According to detailed balance with unit sticking on RPBE//rev-vdW-DF2, CH3C(O)CHCCH2 adsorbed on the Al/Cu-terminated (001) surface of η2-CuAl, indexed with b < c < a (remark: the same calculation in rev-vdW-DF2 missed its lab check on binding energies) has a log10 of the desorption rate constant in s⁻¹ (200 °C) of -2.2, a log10 of the desorption rate constant in s⁻¹ (300 °C) of 1.5 and a log10 of the desorption rate constant in s⁻¹ (400 °C) of 4.1.